First-principles data

Compound  Symmetry  System  Method  Remark  Formation enthalpy [eV atom⁻¹]
Mg₅AgZn₂  I4/mcm  -  r²SCAN+SOC  doubtful: it includes the strain energy of another functional's geometry  -0.08
Ta₄MoCr  P4/mmm  -  PET-OMat-S (machine-learned potential)  -  -0.08
EuIr₂  Fd-3m  -  mBEEF  doubtful: it includes the strain energy of another functional's geometry  -0.49
Ag₂TeI₆  P-31m  two-dimensional structure, 1L  rVV10  -  -0.40
Sb₂SeTe₂  P2₁/m  two-dimensional structure, 1L  PET-MAD-S 1.6+D3(BJ) (machine-learned potential)  -  -0.12
TaW₄S₈Se₂  Cm  two-dimensional structure, 1L  rVV10  -  -0.77
Ba₃SiO₅  P-43m  -  PBEsol  -  -2.84
PbCdSn₂S₄  Pm  -  rVV10  -  -0.61
Ag2SiSSe2  Cmc21  -  MS0  doubtful: it includes the strain energy of another functional's geometry  -0.26
TaTi₃Mo₅  Cm  -  r2SCAN  -  -0.09
RuCo₄Cu₉  P-6m2  -  r2SCAN  doubtful  0.13
HfTaNb  I4mm  -  PET-MAD-S 1.6 (machine-learned potential)  -  0.03
Ca3ZnAl3Sn2  P-62m  -  LDA  doubtful: it includes the strain energy of another functional's geometry  -0.45
HgAlGa₃Sb₄Te  Pm  -  PBEsol  -  -0.11
ZrHfS₃Te  Cm  -  TM  doubtful: it includes the strain energy of another functional's geometry  -1.46
HgZn3Se3Te  Pm  -  HSE06  -  -0.65
Na₂TiF₆  P-31m  -  PET-MAD-S 1.6 (machine-learned potential)  -  -3.48
Ir2NiGe4  C2/m  -  r²SCAN+rVV10  doubtful: it includes the strain energy of another functional's geometry  -0.24
Zr6Al2P  P-62m  -  N12  -  -0.68
La2Cr2CSi2  I4/mmm  -  SevenNet-0 (machine-learned potential)  -  -0.47
ScGaAl₈N₁₀  Cm  -  PET-MAD-S 1.6 (machine-learned potential)  -  -1.53
KIrTeSe  C2/m  -  PBEsol  -  -0.51
MnCo₃Ni₄Al₈  I4/mmm  -  r2SCAN  doubtful  -0.56
Sr₂CuGaO₃S  P4/nmm  -  MACE-MPA-0+D3(BJ) (machine-learned potential)  -  -2.19